Computed values

crystal; system; theory; remark; result
pristine TiN(100); "SiH2I2 adsorbed on a full inhibitor layer of butanethiol (bound by BuSH → C4H9S* + ½ H2; 5.6 per nm²), less one molecule per cell,, slab cell with a surface area of 1.78 nm²"; transition-state theory on optB88-vdW//r²SCAN+rVV10; "not checked against measurements; the reference layer relaxed to a lower form; with estimated vibrations"; 250 °C rate constant for desorption as the intact molecule, as log10(k/s⁻¹) 12.9
SiOCH, modeled as methylated amorphous SiO2 with 2.8 Si-CH3 and 1.4 OH per nm²; "SiH2I2 adsorbed on a full inhibitor layer of (dimethylamino)trimethylsilane (bound by SiMe3(NMe2) + H* → SiC3H9* + C2H7N; 0.7 per nm²), slab cell with a surface area of 1.45 nm²"; transition-state theory on ωB97M-V//r²SCAN+rVV10; "not checked against measurements; one patch of a glass that a learned potential made; the slab may have a lower form; with estimated vibrations"; 250 °C rate constant for desorption as the intact molecule, as log10(k/s⁻¹) 12.1
clean Ru(0001); "dichlorobis(cyclopentadienyl)hafnium adsorbed on a full inhibitor layer of (dimethylamino)trimethylsilane (bound by SiMe3(NMe2) → SiC5H14N* + ½ H2; 1.9 per nm²), slab cell with a surface area of 1.57 nm²"; transition-state theory on r²SCAN+rVV10; "not checked against measurements; with estimated vibrations"; 150 °C rate constant for desorption as the intact molecule, as log10(k/s⁻¹) 12.2
clean Mo(110); "bis(tert-butylimido)bis(dimethylamido)molybdenum adsorbed on a full inhibitor layer of pyridine (bound by pyridine → C5H4N* + ½ H2; 4.6 per nm²), slab cell with a surface area of 1.54 nm²"; transition-state theory on optB88-vdW//r²SCAN+rVV10; "not checked against measurements; with estimated vibrations"; "150 °C rate constant for desorption as the intact molecule, as log10(k/s⁻¹) 9.3; 250 °C rate constant for desorption as the intact molecule, as log10(k/s⁻¹) 11.3; 350 °C rate constant for desorption as the intact molecule, as log10(k/s⁻¹) 12.7"
amorphous Si3N4 film surface with NH2 and NH site densities of 4.3 and 4.3 nm⁻², respectively; "MoCl5 adsorbed on a full inhibitor layer of trichloro(propyl)silane (bound by Si(nPr)Cl3 + H* → SiC3H7Cl2* + HCl; 2.6 per nm²), less one molecule per cell,, slab cell with a surface area of 1.16 nm²"; transition-state theory on r²SCAN+rVV10; "not checked against measurements; one patch of a glass that a learned potential made; the slab has a lower form; with estimated vibrations"; 250 °C rate constant for desorption as the intact molecule, as log10(k/s⁻¹) 12.2
H-terminated Si(100)-(2×1), one H per surface dimer atom; SnCl4 adsorbed, slab cell with a surface area of 1.18 nm²; transition-state theory on ωB97M-V//r²SCAN+rVV10; not checked against measurements; "150 °C rate constant for desorption as the intact molecule, as log10(k/s⁻¹) 11.3; 250 °C rate constant for desorption as the intact molecule, as log10(k/s⁻¹) 12.2; 350 °C rate constant for desorption as the intact molecule, as log10(k/s⁻¹) 12.8"
clean W(110); "Mo(CO)6 adsorbed on a full inhibitor layer of trimethylamine (bound by NMe3 → C3H8N* + ½ H2; 3.4 per nm²), less one molecule per cell,, slab cell with a surface area of 1.48 nm²"; transition-state theory on optB88-vdW//r²SCAN+rVV10; "not checked against measurements; with estimated vibrations"; "150 °C rate constant for desorption as the intact molecule, as log10(k/s⁻¹) 10.9; 250 °C rate constant for desorption as the intact molecule, as log10(k/s⁻¹) 12.5"
clean Cu(111); "H2O adsorbed on a full inhibitor layer of hexafluoroacetylacetone (enol) (bound by Hhfac → C5HO2F6* + ½ H2; 2.7 per nm²), slab cell with a surface area of 1.48 nm²"; transition-state theory on rev-vdW-DF2//r²SCAN+rVV10; "r2SCAN+rVV10 missed its lab check on layers' densities and losses; includes a rearrangement of the surface"; 150 °C rate constant for desorption as the intact molecule, as log10(k/s⁻¹) 12.4
a-Al2O3 slab with 7.2 surface OH per nm²; "isopropoxodimethylaluminium adsorbed on a full inhibitor layer of aniline (bound by aniline + OH* → C6H6N* + H2O; 4.5 per nm²), less one molecule per cell,, slab cell with a surface area of 1.11 nm²"; transition-state theory on HSE06-D3(BJ)//r²SCAN+rVV10; "not checked against measurements; one patch of a glass that a learned potential made; the slab has a lower form; with estimated vibrations"; 150 °C rate constant for desorption as the intact molecule, as log10(k/s⁻¹) 11.3